First-principles data

[DFT (r2SCAN)] amorphous indium-gallium-zinc oxide with a cation ratio of In:Ga:Zn = 1:1:4 (remark: a learned potential made the glass): share of linked metal-oxygen polyhedra that share a corner = 86 %, share of linked metal-oxygen polyhedra that share an edge = 14 %, share of linked metal-oxygen polyhedra that share a face = 0 %
[DFT (r2SCAN)] amorphous In-Zn oxide (In:Zn = 1:1) (remark: a learned potential made the glass): share of linked metal-oxygen polyhedra that share a corner = 77 %, share of linked metal-oxygen polyhedra that share an edge = 22 %, share of linked metal-oxygen polyhedra that share a face = 0 %
[DFT (r2SCAN)] amorphous ternary In-Zn-O oxide, In:Zn = 1:5 by atom count (remark: a learned potential made the glass): share of linked metal-oxygen polyhedra that share a corner = 85 %, share of linked metal-oxygen polyhedra that share an edge = 15 %, share of linked metal-oxygen polyhedra that share a face = 0 %
[DFT (r2SCAN)] amorphous Ga2O3 (remark: a learned potential made the glass): share of linked metal-oxygen polyhedra that share a corner = 85 %, share of linked metal-oxygen polyhedra that share an edge = 15 %, share of linked metal-oxygen polyhedra that share a face = 0 %